DFT results

r2SCAN meta-GGA predicts that HfNbC2 (P4/mmm) has an enthalpy of formation of -0.86 eV atom⁻¹. r2SCAN+rVV10 predicts that BaLaAuSe3 (P21/m) has a bulk-to-shear modulus ratio of 2.03, a speed of sound (longitudinal) of 3.37 km/s, a transverse acoustic velocity of 1.84 km/s, a Debye-averaged speed of sound of 2.05 km/s, a Debye temperature of 198 K and a minimum lattice thermal conductivity κ_min of 0.41 W/(m·K).